{"formula": "RbTeSeO6", "sg": "Imma", "xc": "DFT (r2SCAN)", "electronic density of states near the Fermi level (within about 0.4 eV) [states/eV per atom]": 0.085}
{"formula": "TaTiSi", "sg": "Pnma", "case": "using the HfTaSi cell parameters", "xc": "PW91", "electronic density of states near the Fermi level (within about 0.4 eV) [states/eV per atom]": 0.636}
{"formula": "VTa2NbS8", "sg": "Pmmm", "xc": "DFT (LDA)", "electronic density of states near the Fermi level (within about 0.4 eV) [states/eV per atom]": 0.586, "degree of spin polarisation around EF [%]": 7.30, "largest local spin magnetic moment μ_spin [Bohr magnetons]": 0.411}
{"formula": "SnCdTe2", "sg": "Cmmm", "case": "[010]–[001] shear strain: +4.5%", "xc": "AM05", "remark": "doubtful", "electronic density of states near the Fermi level (within about 0.4 eV) [states/eV per atom]": 0.219}
{"formula": "Ta2SrLi2Te7", "sg": "I4/mmm", "xc": "DFT-PBEsol", "electronic density of states near the Fermi level (within about 0.4 eV) [states/eV per atom]": 0.460}
{"formula": "Hf3Zr4N7", "sg": "C2/m", "case": "+1% (001) biaxial strain", "xc": "vdW-DF", "electronic density of states near the Fermi level (within about 0.4 eV) [states/eV per atom]": 0.300}
{"formula": "GaB5N5As", "sg": "P3m1", "xc": "DFT (LDA)", "electronic density of states near the Fermi level (within about 0.4 eV) [states/eV per atom]": 0.281}
{"formula": "SnIn6Au2", "sg": "P-3m1", "case": "ordering with P3m1 symmetry, 17% of pairs unlike", "xc": "DFT-PBEsol", "remark": "doubtful", "electronic density of states near the Fermi level (within about 0.4 eV) [states/eV per atom]": 0.330}
{"formula": "Sn3Cu2AuNi6", "sg": "P-3m1", "xc": "PW91", "electronic density of states near the Fermi level (within about 0.4 eV) [states/eV per atom]": 0.542}
{"formula": "Mn2TeSe", "sg": "P3m1", "case": "spin-polarized, FM", "xc": "DFT-PBEsol", "remark": "doubtful", "electronic density of states near the Fermi level (within about 0.4 eV) [states/eV per atom]": 0.477, "degree of spin polarisation around EF [%]": -36.48}
{"formula": "W5GeSi9", "sg": "Imm2", "case": "-2.4% uniaxial strain parallel to [010]", "xc": "DFT-PBE", "electronic density of states near the Fermi level (within about 0.4 eV) [states/eV per atom]": 0.154}
{"formula": "Pt8Ge3Si5", "sg": "Pm", "case": "+0.5% biaxial strain in the (001) plane", "xc": "DFT-PBE", "electronic density of states near the Fermi level (within about 0.4 eV) [states/eV per atom]": 0.271, "strain energy Es [meV/atom]": 0.424, "direction-averaged in-plane stress σip (positive for tension) [GPa]": 1.143}